Simulation summary

r2SCAN+rVV10 with HSE06 band edges predicts that substitutional F on the S site (F_S) in HgCdSeS (space group R3m, rhombohedral) (at the chemical potential limit most favorable to the defect) has an energy of formation for net charge +1 with the electron chemical potential at the VBM of 0.50 eV, an energy of formation for net charge 0 with the electron chemical potential at the VBM of 1.18 eV and an energy of formation for net charge -1 with the electron chemical potential at the VBM of 2.04 eV.

r2SCAN meta-GGA predicts that the (210) surface of Mg2NiRh5B2 (space group P4/mbm) (ending in Rh2B2 over Rh) has a vacuum work function of 4.94 eV.

r2SCAN+rVV10 gives the (001) surface of PtSe2 (space group Pbca) (ending in Se over Pt) a shift of the outer Se atoms toward the vacuum, relative to the slab midplane of 0.00 Å.

r2SCAN+U gives a (01-11)-oriented Fe2ScF9 surface (space group P-3m1, trigonal) (a half layer of F termination above Fe2ScF6, from the bulk band edges) an IP of 10.70 eV.

r2SCAN meta-GGA gives the (102) surface of HfZr3O8 (space group P-1) (ending in 4 O over 2 O) a shift of the outer O atoms toward the vacuum, relative to the slab midplane of -0.08 Å.

r2SCAN+U predicts that the (10-11) surface of Ba3NiTa2O9 (space group P-3m1) (ending in half a plane of NiO2 over BaO, from the bulk band edges) has an E_vac − E_CBM of 1.66 eV.

r2SCAN+rVV10 with HSE06 band edges predicts that an O-site vacancy (V_O) in Hg(NO3)(OH) (space group P21/c, monoclinic) (Wyckoff position 4e at (0.44, 0.2, 0.5), chemical potentials fixed by the host's decomposition products) (remark: further charges may be stable) has an energy of formation for net charge +2 with the electron chemical potential at the VBM of -0.55 eV, an energy of formation for net charge +1 with the electron chemical potential at the VBM of -0.19 eV and an energy of formation for net charge 0 with the electron chemical potential at the VBM of 1.22 eV.

r2SCAN+rVV10 with HSE06 band edges predicts that substitutional Li on the Ca site (Li_Ca) in Ca5MgTe6 (space group C2/m, monoclinic) (Wyckoff position 2a at (0, 0, 0), chemical potentials most favourable to the defect) (remark: further charges may be stable) has an energy of formation for net charge +1 with the electron chemical potential at the VBM of 1.55 eV, an energy of formation for net charge 0 with the electron chemical potential at the VBM of 0.89 eV and an energy of formation for net charge -1 with the electron chemical potential at the VBM of 1.05 eV.